First-principles data

crystal & space group & case & method & remark & result & measured \\
\hline
AuAg5 & P-62m & (10-10) surface, 12.9 Å film & HSE06 hybrid DFT & doubtful: it includes the strain energy of another functional's geometry & γ_surf 0.9 J/m2 & - \\
orthorhombic V2TiC2 & Immm & - & MS-PBEl & doubtful: it includes the strain energy of another functional's geometry & formation enthalpy -0.7 eV/atom & - \\
orthorhombic RhLaSi2 & Cmcm & - & rev-vdW-DF2 & - & electronic density of states near the Fermi level (within about 0.2 eV) 0.504 states/eV per atom & - \\
famatinite-type Cu3AsSe4 & - & antimony dopant on a selenium site (Sb_Se), site fraction 1/16 & DFT (PBEsol) & - & ΔE_sub 0.8 eV & - \\
NbVO5 & Pnma & Mn substituting for V, 1 in 4 & DFT (PBEsol) & - & ΔE_sub 3.8 eV & - \\
Rb2PdH4 & P42/mnm & (100) surface, 11.6 Å film & HSE06 hybrid DFT & - & calculated minimum direct band gap 4.091 eV & - \\
Au3Cu2Zn3 & P-62m & Pd substituting for Au, 1 in 9 & MS1 & doubtful: it includes the strain energy of another functional's geometry & ΔE_sub -0.4 eV & - \\
orthorhombic CuPtLa2Mg4 & Amm2 & zinc dopant on a copper site (Zn_Cu), site fraction 1/4 & DFT (PBEsol) & - & ΔE_sub -0.1 eV & - \\
RbAgC2 & P4/mmm & (110) surface, 18.9 Å film & r2SCAN+rVV10 & - & E_vac − E_VBM 5.1 eV & - \\
tetragonal PoSe & P4/mmm & - & WC & - & bulk modulus 56 GPa & - \\
delafossite silver indium oxide & - & antimony dopant on a silver site (Sb_Ag), site fraction 1/7 & r2SCAN meta-GGA & - & calculated widest band gap in the vicinity of the Fermi level 0.668 eV; calculated energy gap between occupied and unoccupied states 0.000 eV & undoped AgInO2 (R-3m): band gap 2.0 eV \\
trigonal Ni3Ru5 & P3m1 & copper dopant on a ruthenium site (Cu_Ru) (site 2 of 5), 20% Cu doping & r2SCAN meta-GGA & doubtful: the cells may be in different spin or electronic states, so their differences needn't come from the stated change & electronic density of states near the Fermi level (within about 0.4 eV) 1.089 states/eV per atom & - \\
Li2TeF6 & P-31m & (10-11) surface, 9.6 Å film & DFT (PBEsol) & - & conduction band minimum below the vacuum level 3.0 eV & - \\
tetragonal Co12MoNb2Ta & I4mm & neutral tantalum-on-cobalt antisite (Ta_Co) (site 1 of 4), cell size N_atoms = 32 & HSE06 hybrid DFT & - & electronic density of states near the Fermi level (within about 0.4 eV) 0.451 states/eV per atom & - \\
monoclinic CrLi2Cl4 & C2/c & neutral oxygen interstitial defect (O_i), cell size N_atoms = 28 & DFT (PBEsol) & not the ground state; doubtful & calculated widest band gap in the vicinity of the Fermi level 0.383 eV & - \\
tetragonal Sn2Ru & I4/mcm & platinum dopant on a tin site (Pt_Sn), site fraction 1/16 & DFT (PBEsol) & - & ΔE_sub 0.8 eV & - \\
tetragonal NiFe2B2 & P4/mbm & platinum dopant on a nickel site (Pt_Ni), site fraction 1/8 & HSE12s & - & electronic density of states near the Fermi level (within about 0.4 eV) 0.218 states/eV per atom; spin polarization near the Fermi level -44.41 %; total magnetic moment per cell 47.47 μB; largest atomic spin magnetic moment 3.044 μB & - \\
tetragonal AlGa3Co4 & P4/mmm & (110) surface plane, 10.0-Å-thick slab & HISS & - & work function Φ 4.7 eV & - \\
monoclinic Rh8LaMg3 & Cm & neutral magnesium-on-rhodium antisite (Mg_Rh) (site 4 of 4), cell size N_atoms = 36 & HISS & - & electronic density of states near the Fermi level (within about 0.4 eV) 0.486 states/eV per atom & - \\
HfTi4N4 & I4/m & (001) surface, 6.3 Å film & rev-vdW-DF2 & doubtful: it includes the strain energy of another functional's geometry & γ_surf 1.8 J/m2 & - \\
tetragonal Rh3Cr2 & I4/mmm & neutral chromium-on-rhodium antisite (Cr_Rh) (next to 4 Cr and 8 Rh), 25-atom simulation cell, Cr-rich chemical potentials & MS-PBEl & doubtful: it includes the strain energy of another functional's geometry & ΔE_f -0.5 eV & - \\
tetragonal barium tungstate & - & copper dopant on a tungsten site (Cu_W), 25% Cu doping & mBJ & - & total magnetic moment per cell 5 μB; largest atomic spin magnetic moment 0.885 μB & - \\
rhombohedral scandium(III) selenide & R-3m & 2D sheet, number of layers: 2 & r2SCAN+rVV10 & - & calculated band-gap energy 1.7 eV & bulk Sc2Se3 (Fddd): band gap 2.13 eV \\
rhombohedral TaZr2Se6 & R-3 & - & MS-B86bl & - & electronic density of states near the Fermi level (within about 0.4 eV) 0.387 states/eV per atom & - \\